First-principles data

Formula & Symmetry & Case & Theory & Result \\
\hline
IrNiSe4 & No. 12 & - & r2SCAN-L & density of states within about 0.2 eV of the Fermi level 0.400 states/eV per atom \\
MnCuGa(11-20) surface & No. 194 & 8.2 Å thick & PBEsol & density of states within about 0.2 eV of the Fermi level 0.656 states/eV per atom; spin polarisation near the Fermi level -42.23 %; largest spin moment on one atom 3.327 μB \\